C3Sr (space group C2/m) / r2SCAN+rVV10 / ΔHf: -0.14 eV per atom
wurtzite BP (space group P63mc) / diffusion Monte Carlo on cohesion (with LDA's fixed nodes) / E_coh (DMC): 5.19 eV per atom [measured: BP (F-43m): cohesive energy 229 kcal/mol (four-coordinate structure)]
BeCd2HgTe4 (space group I-42m), compare: mixture / BEEF-vdW / formation energy calculated with the BEEF-vdW functional: -0.296 eV per atom / standard deviation σ_BEEF of the formation energy E_f: 0.057 eV per atom / spread of ΔE = E − E(competing-phase mixture): 11 meV atom⁻¹ / ensemble probability of stability against decomposition into its competing phases: 2 %
Cs2FeH8 (space group I-42m) / r²SCAN / net magnetic moment μ: 0.00 μB per atom
Ba3Ni2O6 (space group I4/mmm) / r²SCAN / G-modulus: 50.8 GPa / tensile modulus: 131 GPa
N4NbSc3 (space group P6_3/mmc) / r²SCAN / ΔHf: -2.03 eV per atom
AlFeSi (space group Fdd2) / r²SCAN / G-modulus: 81 GPa / tensile modulus: 211 GPa
La2NiSrTe5 (space group P2_1/m) / r²SCAN / crystal density: 6.00 g cm⁻³ / energy relative to competing phases: 71 meV atom⁻¹ / E_coh: 4.33 eV per atom / total DOS at the Fermi energy: 0.17 per eV per atom
ScCo4Al8 (space group I4/mmm), double counting: fixed, bands: r2scan, kelvin: 600 / r2SCAN+DMFT at 600 K with a fixed double counting, paramagnetic / paramagnetic DMFT band gap: 0.0 eV / m*/m_DFT from DMFT: 1.30 / DMFT electronic specific heat coefficient per formula unit: 22.2 mJ/(mol K²) / largest dynamically screened local magnetic moment along a single axis in the paramagnetic phase (DMFT): 0.20 μB / maximum DMFT instantaneous local moment √⟨m_z²⟩: 1.32 μB
BrCoI (space group I2_12_12_1) / r2SCAN+rVV10 / bulk modulus B: 14 GPa
Li2MgIn2VO6 (space group C2/m) / r2SCAN+U / highest magnetic moment on any atom: 2.26 μB / saturation magnetisation μ_0M_s: 0.00 T / FM stabilisation energy against the most favourable competing order: -1 meV per magnetic atom
GeMn4Se2 (space group C2/m) / r²SCAN / volume per atom: 23.3 Å^3/atom
potassium tetrafluoroferrate(III) (space group Pnma) / r2SCAN+U / ΔHf: -2.84 eV per atom
BiGe2La4OSr (space group I4/mcm) / r²SCAN / volume per atom: 29.7 Å^3/atom
TaW2Mn4B4 (space group I4/mmm) / GGA-PBEsol / ΔHf: -0.38 eV per atom
Ba2La2NbAs5 (space group I4/mmm) / r²SCAN / highest magnetic moment on any atom: 0.27 μB / saturation magnetisation μ_0M_s: 0.00 T / modulus of the electron spin polarization P(EF): 0.00 % / FM stabilisation energy against the most favourable competing order: -6 meV per magnetic atom